With r2SCAN+rVV10, we obtain for N adsorbed on clean NiAl(110), coverage 13.0 nm⁻² (lateral cell area of 0.92 nm²) (remark: a rebuilt layer, which a real surface needn't reach; its electronic state is in doubt; r2SCAN+rVV10's magnetism here may be an artefact; this method missed its lab check on level shifts) a work function change relative to the unmodified surface of -0.73 eV.